First-principles data

Si(111) terminated with one Cl per outermost Si atom, etch step Cl(g) → Cl (on the site's own Si), with the surface's Si-Si and Si-Si (the named bond) parted (the first reaction of Cl• near the Si-Si back bond of (*Si)2SiCl2; once the site has reacted with 1 Cl2), 1.15 nm² cell by RPBE//r²SCAN+rVV10 (remark: not checked against measurements; an adsorbed atom starts beneath the surface; includes the strain of a crowded layer; without the halogen atom's spin-orbit coupling) => pre-reaction adsorption energy, negative for a bound state -0.22 eV